Calculated properties

Q: What does r2SCAN meta-GGA give for Fe₃Ta₂Sc [P4/mmm, No. 123]?
A: The lattice constant a is 3.056 Å, the lattice constant c is 9.354 Å, the density is 10.92 g/cm³, the mean distance to the nearest neighbour is 2.618 Å and the mean distance from Ta to its 8 nearest neighbours is 2.615 Å.

Q: What does r²SCAN+D3(BJ) give for PtHf₂S₅Se [P3m1, No. 156] (+1% uniaxial strain along [1-100])?
A: The lattice constant a is 3.642 Å, the lattice constant c is 17.05 Å, the density is 6.752 g/cm³, the mean distance to the nearest neighbour is 2.503 Å, the shortest distance from Se to its first shell of neighbours is 2.651 Å and the longest distance from Se to its first shell of neighbours is 2.660 Å.

Q: What does r2SCAN meta-GGA give for K2FeGeTe4 [I-42m]?
A: The lattice constant a is 8.593 Å, the lattice constant c is 7.121 Å, the density is 4.529 g/cm³, the mean distance to the nearest neighbour is 2.870 Å and the mean distance from K to its 10 nearest neighbours is 3.659 Å.

Q: What does r2SCAN meta-GGA give for AlP [P4₂/mnm, No. 136]?
A: The lattice constant a is 6.642 Å, the lattice constant c is 3.899 Å, the density is 2.238 g/cm³, the mean distance to the nearest neighbour is 2.355 Å, the shortest distance from Al to its first shell of neighbours is 2.355 Å and the longest distance from Al to its first shell of neighbours is 2.389 Å.
As measured, AlP (cubic, F-43m) has a density of 2.4 g/cm³ (300 K).

Q: What does r2SCAN meta-GGA give for Sn₂GeSi [P4̄m2, No. 115] (at 8 GPa)?
A: The lattice constant a is 4.149 Å, the lattice constant c is 5.842 Å, the density is 5.582 g/cm³, the mean distance to the nearest neighbour is 2.530 Å, the shortest distance from Ge to its first shell of neighbours is 2.552 Å and the longest distance from Ge to its first shell of neighbours is 2.552 Å.

Q: What does r2SCAN meta-GGA give for Cd₂AgSc [Fm3̄m, No. 225] (+1.6% biaxial strain in the (111) plane)?
A: The lattice constant a is 6.856 Å, the density is 7.786 g/cm³, the mean distance to the nearest neighbour is 2.915 Å, the shortest distance from Cd to its first shell of neighbours is 2.908 Å, the longest distance from Cd to its first shell of neighbours is 2.989 Å and the strain normal to the (111) plane is -0.769 %.

Task: estimate the r2SCAN meta-GGA result for Pd₄Nb [I4/m, No. 87] (-1.5% biaxial strain in the (001) plane).
Answer: lattice constant a 6.201 Å, lattice constant c 3.926 Å, density 11.41 g/cm³, mean distance to the nearest neighbour 2.759 Å, shortest distance from Nb to its first shell of neighbours 2.766 Å and longest distance from Nb to its first shell of neighbours 2.773 Å

Task: estimate the r2SCAN meta-GGA result for NaLiCdTiO4 [I-4] (+1.5% biaxial strain in the (001) plane).
Answer: lattice constant a 5.084 Å, lattice constant c 8.243 Å, density 3.963 g/cm³, mean distance to the nearest neighbour 1.956 Å, shortest distance from Li to its first shell of neighbours 2.005 Å and longest distance from Li to its first shell of neighbours 2.005 Å